First-principles data

| compound | symmetry | system | theory | CBM depth below vacuum [eV] |
|---|---|---|---|---|
| Cd8Te7Se(110) slab | F-43m | outermost layer Cd4Te3Se, subsurface Cd4Te4, from the bulk band edges | HSE06 | 4.4 |
| Ba3SrIrO6 (barium strontium iridium oxide) | R-3c | (11-20)-oriented surface, outermost layer 2 Ba, subsurface 2 O, from the bulk band edges | HSE06 | 1.4 |